crystal  symmetry  case  functional  calculated band gap [eV]
Al2GeSe  I-42d  -  r²SCAN  1.55
orthorhombic HfRhNiCu  Pmmm  +1.6% biaxial strain in the (001) plane  HSE  0.00
trigonal HfRuI₆  P-31m  -  TPSSh  2.09
TaRh2  Cmmm  +1.6% biaxial strain in the (001) plane  HSEsol+SOC  0.00
Al3P2As  I-4m2  -  HSE  2.18
trigonal Ga₂Al₄P₃Sb₃  P3m1  on the lattice of Ga2Al4P3As3  HSE  0.46
monoclinic Zr₂PbGeS₆Se₂  Cm  at 4.5 GPa  HSE06+D3(BJ)  0.91
tetragonal AuLiCuPSe₄  I-4  +0.5% uniaxial strain along [001]  r²SCAN  0.70
orthorhombic Ga₂NSb  Pmc2₁  -1.2% uniaxial strain along [100]  optPBE-vdW  0.00
L12 Ni3Fe  Pm-3m  -3% uniaxial strain along [110]  r2SCAN+rVV10  0.00
Ag2Sc2S3Se  C2  -2% biaxial strain in the (001) plane  GGA-PBEsol  1.53
PdCu4Sn  F-43m  -  HSE  0.00